Calculated properties

1. gaseous Ba(acnac)2, acnac: 4-methylamino-3-penten-2-onato: PBE0-D3(BJ) molecular dipole moment 0.80 D, ε_HOMO -5.34 eV, computed HOMO-LUMO energy gap 4.67 eV, zero-point vibrational energy (ZPVE) 796.7 kJ mol⁻¹, S° at T = 298 K 652 J/(mol K), harmonic wavenumber of the strongest infrared band 1564 cm^-1
2. gas-phase ion-pair formation e⁻ + MoMe(CO) → Mo(CO)⁺ + CH3⁻ + e⁻: B2GP-PLYP-D3(BJ)//ωB97X-D3(BJ) (remark: not checked against measurements) thermochemical threshold at 0 K 8.92 eV
3. the aqueous conversion of [Cu(CN)(H2O)4]⁺ (square pyramidal, doublet, ligand bound by 1 C) to [Cu(CN)(H2O)5]⁺ (octahedral, doublet, ligand bound by 1 C), balanced by liquid water; ligand, in any protonation state: cyanide: ωB97M-V/SMD//B3LYP-D4 with no outer waters (remark: not checked against measurements) Gibbs energy change under standard-state conditions at 25 °C 1.7 kJ mol⁻¹
4. LuAu4 in I4/m, DFT-r2SCAN optimised crystal structure: r²SCAN + Boltzmann transport with a constant mean free path (remark: not checked against measurements) transverse ordinary magnetoresistance Δρ/ρ0 (three-axis mean, B × mean free path = 100 T·nm) 1.2 %, transverse ordinary magnetoresistance Δρ/ρ0 (three-axis mean, B × mean free path = 1000 T·nm) 33 %, orbital LMR at B × MFP = 100 T nm (mean of three axes) 0.79 %, orbital LMR at B × MFP = 1000 T nm (mean of three axes) 21 %
5. monoclinic HfO2 in P21/c, C on O's site next to F on O's site, charge 0, spin 1/2, on the O site with 4 Hf at a mean 2.20 Å and the O site with 3 Hf at a mean 2.08 Å, about C1 symmetry, nucleus: F with 3 Hf at 2.10 to 2.34 Å, part of the defect, 2.63 Å from the atom with the most spin: r²SCAN on HSE06 geometries (remark: this charge is never the stable one; in a test radical the isotropic part was over 25% off the all-electron value) isotropic ¹⁹F hyperfine coupling constant -10.2 MHz, ¹⁹F axial hyperfine parameter (A∥ − a_iso)/2 4.73 MHz
6. near-interface trivalent carbon defect (C in place of a top-layer Si, bound to three C) in model 4 of the polar-face SiO2/4H-SiC stack, 0.9 Å into the 4H-SiC from interface 1, the Si face, (0001), of 4H-SiC against SiO2, total charge 0, reaction: C-H + H2O → C-OH + H2: HSE06 (remark: one path at one site in one model; not checked against measurements) forward barrier height 4.83 eV
7. gas-phase dissociative electron attachment e⁻ + SnCl3(NHtBu) → SnCl2(NHtBu)⁻ + Cl: PBE0-D3(BJ)//ωB97X-D3(BJ) (remark: not checked against measurements) thermochemical threshold at 0 K 0.29 eV
8. clean W(110), reaction Mo(CO)6 → Mo(CO)5* + CO* at a full inhibitor layer of (dimethylamino)trimethylsilane (bound by SiMe3(NMe2) → SiC5H14N* + ½ H2; 2.0 per nm²), surface cell area 1.48 nm²: r²SCAN+rVV10 (remark: not checked against measurements; from a constrained structure, not a true saddle; the inhibitors move aside, over an unknown barrier; the top may be a constrained point on the way into the layer) transition-state energy referenced to the reactants at infinite separation -0.55 eV, shift of the transition-state energy by the inhibitor, inhibited less uninhibited surface, each at its best site 5.05 eV
9. ReBe2 in P63/mmc, averaged over orientations, single crystal with fully diffuse surfaces: r²SCAN + a Boltzmann size-effect model (remark: not checked against measurements; its bulk resistivity comes from a calculation that missed its lab check) electrical resistivity at T = 295 K for a square cross-section interconnect line with 5 nm width 35.0 μΩ-cm, electrical resistivity at T = 295 K for a square cross-section interconnect line with 10 nm width 24.9 μΩ-cm, electrical resistivity at T = 295 K for a square cross-section interconnect line with 20 nm width 19.9 μΩ-cm, electrical resistivity at T = 295 K for a square cross-section interconnect line with 50 nm width 17.1 μΩ-cm
10. amorphous 2:1:1 indium-gallium-zinc oxide, O atom (bonded to 2 Ga and 1 Zn; 3.89 Å from the defect) at interstitial H (charge +1; as a hydroxyl; nearest metals Zn at 2.3 Å, Ga at 2.4 Å, Zn at 2.9 Å, Zn at 3.0 Å and In at 3.0 Å): r2SCAN (remark: not checked against measurements; a learned potential made the glass; the structure isn't a minimum in HSE06; without the cell's charged background, about 0.2 eV higher per unit of positive charge; with the core hole its sign may differ) initial-state ΔBE(O 1s) vs. the O mean in the defect-free film 0.61 eV, O 1s binding energy shift in the initial-state approximation, relative to the same atom without the defect 0.23 eV
11. the gas-phase reaction Ga(OEt)3 → Ga(OH)(OEt)2 + C2H4: transition-state theory on ωB97M-V//PBE0-D3(BJ) (remark: not checked against measurements) log10 k∞ (s⁻¹) at 200 °C -14.6, log10 k∞ (s⁻¹) at 300 °C -9.5, log10 k∞ (s⁻¹) at 400 °C -6.0
12. clean Si-Co-Si trilayer-terminated CoSi2(111) with adsorbed CH2, undissociated, 0.91 molecules/nm²: r²SCAN+rVV10 substrate deformation energy E_def,sub 0.13 eV, E(adsorbate in adsorbed geometry) − E(relaxed free adsorbate) 0.20 eV, interaction energy of the deformed adsorbate and surface -4.68 eV, nonlocal vdW term of the adsorption energy -0.14 eV, ΔZPE_ads 0.21 eV, highest normal-mode wavenumber of the adsorbate in the harmonic approximation 3146 cm^-1
13. rhombohedral Ni3C, DFT-r2SCAN optimised crystal structure: LAK + Boltzmann transport with a constant mean free path (remark: the same calculation in r2SCAN missed its lab check) 295 K Hall concentration (unsigned, from the mean Hall coefficient) 21.3 ×10²² cm⁻³, μ_Hall/ℓ (T = 295 K, MFP ℓ in nm) 0.269 cm²/(V s)
14. polar Pca2₁ phase of ZrO2 with 6.25 cat.% Sr and compensating vacancies on 3.12% of O sites, (111) growth plane, -2% biaxial strain, disorder represented by a single quasi-random Zr30Sr2O62 supercell: r²SCAN+rVV10 (remark: not checked against measurements) lattice parameter a 5.253 Å, cell length b 5.042 Å, lattice constant c 5.113 Å
15. amorphous In-Zn oxide (In:Zn = 1:3), Zn atom (bonded to 5 O; 3.88 Å from the defect) at an O vacancy holding one H (charge +1; as H on metal; the missing O was bonded to 1 In and 3 Zn; nearest metals In at 1.9 Å, Zn at 2.0 Å, Zn at 2.0 Å, Zn at 2.3 Å and Zn at 3.4 Å): HSE06 on r²SCAN geometries (remark: such values missed their lab check; a learned potential made the glass; includes a lasting rearrangement of the glass) ⁶⁷Zn C_Q -23.0 MHz
16. a-Al2O3 with an OH site density of 7.2 sites/nm², isopropoxodimethylaluminium adsorbed on a full inhibitor layer of bis(dimethylamino)dimethylsilane (bound by SiMe2(NMe2)2 + H* → SiC4H12N* + C2H7N; 1.8 per nm²), surface cell area 1.11 nm²: r²SCAN+rVV10 (remark: one patch of a glass that a learned potential made; the slab has a lower form) minimum O(molecule)–H(surface) distance 2.20 Å, minimum Al(molecule)–O(surface) distance 1.85 Å, Δz of the precursor's Al from the undisturbed layer's top heavy atom, positive above it -1.2 Å, net Bader charge of the adsorbed molecule 0.03 e
17. the gas-phase dissociative electron attachment e⁻ + SbH2(iPr) → SbH2⁻ + iPr: r²SCAN-D4//ωB97X-D3(BJ) (remark: not checked against measurements) thermochemical threshold at 0 K 0.59 eV
18. clean ruthenium (0001) versus OH-terminated amorphous SiO2 (4.1 OH/nm²), initial uptake of (2,4-dimethylpentadienyl)(ethylcyclopentadienyl)ruthenium after the inhibitor butanal (100 Pa; a full layer wherever it stays), precursor partial pressure 10 Pa: transition-state theory on optB88-vdW//r²SCAN+rVV10 (no better than guessing on published processes) (remark: r2SCAN+rVV10 missed its lab check on sticking probabilities; first steps on ideal surfaces, not a film's selectivity; one patch of a glass that a learned potential made; the limits are for a further step that takes 1 s or no time; the slab has a lower form; this approach missed its lab check on selectivity; uptake on Ru(0001) may be too high; uptake on SiO2 is rough) log10 uptake-rate ratio, Ru(0001) over SiO2, at 150 °C (lower bound) -10.1, upper bound for the uptake rate on Ru(0001) relative to that on SiO2, as log10, at 150 °C -5.8
19. amorphous 4:2:3 indium-gallium-zinc oxide, hydroxyl's O at interstitial H (charge +1): r²SCAN with a full core hole (remark: such values missed their lab check; a learned potential made the glass; some sites aren't minima in HSE06; some sites include a lasting rearrangement of the glass) mean O K-edge centroid energy for 16 sites (528–548 eV window, 1 eV broadening, calibrated against the experimental ZnO peak) 539.37 eV, centroid energy Ec of the O K-edge X-ray absorption spectrum (integration window 528–548 eV, 1 eV broadening, measured ZnO peak as energy calibrant, smallest value for 16 sites) 538.97 eV, normalized first moment of the O K-edge XAS over 528–548 eV (1 eV broadening, energy axis aligned to the experimental ZnO peak, highest of 16 sites) 539.71 eV, 1-standard-deviation spread in the center of gravity of the O K-edge absorption spectrum over 16 sites 0.21 eV, centroid of the O K-edge X-ray absorption spectrum from 528 to 548 eV, broadened by 1 eV, aligned to the experimental peak of ZnO and averaged over the 3 O sites coordinated by 2 In and 1 Zn 539.57 eV, centroid of the O K-edge X-ray absorption spectrum from 528 to 548 eV, broadened by 1 eV, aligned to the experimental peak of ZnO and averaged over the 6 O sites coordinated by 1 In and 2 Zn 539.29 eV
20. amorphous 1:3:2 indium-gallium-zinc oxide, Ga atom (bonded to 5 O; to 4 O without the defect; 2.54 Å from the defect) at interstitial H (charge +1; as a hydroxyl; nearest metals Ga at 2.5 Å, Zn at 2.7 Å, In at 2.8 Å, Ga at 3.4 Å and Ga at 3.4 Å): r2SCAN (remark: not checked against measurements; a learned potential made the glass; without the cell's charged background, about 0.2 eV higher per unit of positive charge; with the core hole its sign may differ) initial-state ΔBE(Ga 1s) vs. the Ga mean in the defect-free film 0.59 eV, Ga 1s binding energy shift in the initial-state approximation, relative to the same atom without the defect 0.32 eV
21. amorphous indium zinc oxide with an atomic In:Zn ratio of 1:2, Zn atom (bonded to 4 O; 3.80 Å from the defect) at interstitial H (charge -1; as H on metal; nearest metals Zn at 1.7 Å, Zn at 1.8 Å, In at 2.1 Å, Zn at 3.1 Å and Zn at 3.7 Å): HSE06 on r²SCAN geometries (remark: such values missed their lab check; a learned potential made the glass; usually not the lowest form at this charge; the sign means little, as η is near 1) ⁶⁷Zn C_Q 17.8 MHz
22. h-BN, C atom occupying a N lattice site (C_N), at the measured lattice, charge 0, spin 1/2, about D3h symmetry, nucleus: B with 3 N at 1.44 to 1.46 Å, 2.9 Å from the atom with the most spin, mean of 3 alike: HSE06 (remark: in a test radical the isotropic part was over 25% off the all-electron value) smallest-magnitude principal value of the ¹¹B hyperfine tensor -0.70 MHz, boron-11 HFC principal value (second largest in magnitude) -0.90 MHz, boron-11 HFC principal value (largest in magnitude) -2.35 MHz, core spin-polarisation contribution to the ¹¹B Fermi contact term -0.93 MHz
23. a shorted capacitor of tetragonal (P42/nmc) HfO2 (100) between Mo(110) electrodes, 8 cation planes thick, clamped to the polar phase's lattice, pseudocubic indices, fourfold axis in the plane along the polar phase's long axis, bcc Mo strained to fit the film, abrupt single-domain model: PBEsol with a finer k-mesh on r²SCAN+rVV10 geometries (remark: not checked against measurements) E(capacitor) − E(same capacitor, polar film) 67 meV per formula unit
24. AlN in the flat-layer P6_3/mmc-type hexagonal structure (planarity imposed), 33.3% of cation sites occupied by Gd, lattice-matched in plane to wurtzite (0001), biaxially strained by +2%, one SQS supercell (Al32Gd16N48): r2SCAN (remark: the same calculation in HSE06 missed its lab check; 4f levels left out) computed band gap (counting any defect levels) 1.78 eV
25. NH2/Ir(111) adsorption system: optB88-vdW//rev-vdW-DF2 (remark: the same calculation in rev-vdW-DF2 missed its lab check) ΔEf [NH3(g)/H2(g) reference] -0.47 eV
26. O2/Ru(10-11) adsorption system: detailed balance with unit sticking on r²SCAN+rVV10//rev-vdW-DF2 (remark: the same calculation in rev-vdW-DF2 missed its lab check on binding energies; some starts fell apart, so it may be short-lived) log10 of the rate constant for desorption in s⁻¹ at 200 °C -8.6, log10 of the rate constant for desorption in s⁻¹ at 300 °C -4.3, log10 of the rate constant for desorption in s⁻¹ at 400 °C -1.3
27. antiparallel bilayer of SnSe2 on HfSe2 midway between AbC AcB and AbC BaC stacking, sites labeled bottom to top, uppercase for anions and lowercase for cations, strained to the same lattice parameter: optB86b-vdW (remark: not checked against measurements; sensitive to the choice of valence shells) E − E(AbC AcB) 19.52 meV per unit cell, interlayer distance between facing atomic planes 3.176 Å
28. amorphous 3:1:1 indium-gallium-zinc oxide, In atom (bonded to 5 O; 3.49 Å from the defect) at an O vacancy holding one H (charge -1; as H on metal; the missing O was bonded to 2 In and 2 Zn; nearest metals Ga at 1.6 Å, In at 1.6 Å, Zn at 2.1 Å, Ga at 3.2 Å and Zn at 3.4 Å): HSE06 on r²SCAN geometries (remark: such values missed their lab check, which had only other elements; a learned potential made the glass; it may ionize in a larger cell; metals trap two of the electrons, and in HSE06 such forms are almost never as stable as charge +1) ¹¹⁵In quadrupolar coupling constant C_Q 195 MHz
29. SiO2 on Si(110), Si dangling bond (backed by three Si, a centre of the Pb family) near the interface, 0.9 Å into the Si from interface 2: HSE06 (remark: one site in one model) net spin polarization N↑ − N↓ in charge state 0 1 μB, shortest bond length of the Si atom, to Si, charge state 0 2.294 Å, IAO charge of the Si atom, charge state 0 -0.12 e, peak single-atom spin from Hirshfeld population analysis, on Si, in the 0 charge state 0.54 μB
30. amorphous InGaZnO4 (cooled at 3 K/ps), Zn atom (neighbours O at 1.88, 1.91, 2.08 and 2.39 Å; nearest metal Zn at 3.08 Å; 2.67 Å from the defect) at interstitial H (charge +1; as a hydroxyl; nearest metals Zn at 2.6 Å, Ga at 2.6 Å, Zn at 2.7 Å, In at 2.8 Å and In at 3.2 Å): LAK ΔSCF on r²SCAN geometries (remark: not checked against measurements; a learned potential made the glass; includes a lasting rearrangement of the glass; without the cell's charged background, about 0.2 eV higher per unit of positive charge) Zn 2p core-level shift (CLS) from the mean Zn binding energy in the pristine film 0.72 eV
31. aqueous-phase acidic hydrolysis of the silicon–nitrogen bond by H3O⁺ in silicon nitride modeled as the Si(OH)2F-NHSiH3 cluster, microsolvated by 3 extra waters, 1 mol/L etchant, associative route: B3LYP-D4/C-PCM (remark: this method missed its lab check; ωB97M-V's Si-N barriers are far below those from measured etch rates) Gibbs free energy at 25 °C of the upper point relative to the lower point (points taken from the ωB97M-V barrier) 53.0 kJ mol⁻¹
32. c-Si, Ti in an interstitial position (Ti_i), spin state with total moment 2 μB for defect charge +2 and 3 μB for defect charge +1: r2SCAN (remark: one charge would lose its carrier to a band; this level is far from its measurements) offset ΔQ of the potential energy curve minima for charge states +2 and +1 0.79 amu^½ Å, max. atomic displacement, +2/+1 0.06 Å